Computed values

Compound & Space group & Functional & Compression modulus [GPa] \\
\hline
Pr2IrZn & P21/m & r2SCAN meta-GGA & 73 \\